* LaY5Al4 [P4/mmm], (110) surface, 10.0 Å film: BEEF-vdW (remark: doubtful: it includes the strain energy of another functional's geometry) surface formation energy 1.12 J/m²
* Fe-Pd compound FePd3 [No. 12], Ag incorporated on the Pd sublattice (Ag_Pd) (site 3 of 3), 1/24 substitution: r²SCAN density of states within about 0.4 eV of the Fermi energy 0.622 states/eV per atom, DOS spin polarization near EF -43.20 %, total magnetic moment per cell 34.51 μB, maximum local spin moment 3.587 μB
* tin sulfide SnS2, O incorporated on the S sublattice (O_S) in a sheet, 1/24 substitution: GGA-PBEsol CBM depth below vacuum 5.23 eV
* magnesium ruthenium hydride Mg2RuH6 [No. 225], (111) facet, slab thickness = 7.6 Å: HSE calculated electronic band gap 4.44 eV